Computed values

According to r2SCAN, a (01-1) slab of triclinic Ag₃Cu₃P₂S₈ (#1) has a surface energy γ of 0.19 J/m2.